Computed values

## Cs2RbScF6 (Fm-3m, no. 225)
hybrid DFT (HSE06) results
calculated bandgap energy: 8.8 eV

## CrAu7Bi (P4mm, no. 99)
DFT (r2SCAN) results
heat of formation: 0.1 eV per atom

## GaTa3N6 (P-1, no. 2)
DFT (r2SCAN) results
mean atomic volume: 14 Å^3/atom

## CuMgO2 (I41/amd)
DFT (r2SCAN) results
largest site-resolved magnetic moment: 0.66 Bohr magnetons
saturation magnetization: 0.00 T
energy gain of the FM state over the most stable alternative spin configuration: -7 meV per magnetic atom

## Ti5Fe3C (P4/mmm)
DFT (PBEsol) results
mean atomic volume: 12 Å^3/atom

## Sr4HfSiO8 (Cmmm)
DFT (r2SCAN) results
theoretical density: 6.08 g/cm^3
formation energy with respect to competing phases: 101 meV/atom
cohesive energy (E_coh): 6.20 eV per atom

## MgBe10C4N2 (R-3m, no. 166)
DFT (r2SCAN) results
total magnetic moment per atom: 0.0 μB per atom

## MnRhO4 (I41md)
hybrid DFT (HSE06) results
calculated min. direct gap: 1.75 eV

## Ca3Ga3As4 (C2/m)
DFT (r2SCAN) results
mean atomic volume: 26 Å^3/atom

## HfInGa2 (P4/mmm, no. 123)
DFT (r2SCAN) results
mean atomic volume: 19 Å^3/atom

## BeO (P42/mnm)
DFT (r2SCAN) results
ε_elec from r2SCAN: 2.88
lab value: BeO (P63mc): electronic permittivity = 2.9 (from n squared)

## LiAlW2N4 (Pnnm), (010) surface
DFT (r2SCAN) results
workfunction: 3.4 eV

## Nb5N4 (Pmn21)
DFT (r2SCAN) results
mean atomic volume: 12 Å^3/atom

## FeAlGe2 (Cmce, no. 64)
DFT (r2SCAN) results
mean atomic volume: 15 Å^3/atom

## La8Fe4Ti4As3N12S (P4mm)
DFT (r2SCAN) results
total magnetic moment per atom: 0.0 μB per atom

## NbVS3 (P-1, no. 2)
r2SCAN+rVV10 results
largest site-resolved magnetic moment: 1.85 Bohr magnetons
saturation magnetization: 0.00 T
magnitude of the spin polarisation of the Fermi-level density of states: 0.00 %
energy gain of the FM state over the most stable alternative spin configuration: -5 meV per magnetic atom